First-principles data

compound; case; method; remark; Cl 2p3/2 chemical shift referenced to gas-phase TaCl₅, mean of 5 Cl bonded to Ta [eV]
bare monoclinic HfO2(001); "Cl atom (bonded to Ta; Cl-Ta 2.33 Å) of intact adsorbed TaCl5, coverage 0.95 per nm²"; HSE06 ΔSCF on r²SCAN+rVV10 geometries; "not checked against measurements; the surface is metastable, as it has a lower form; at best metastable, as a reacted form is lower"; -1.06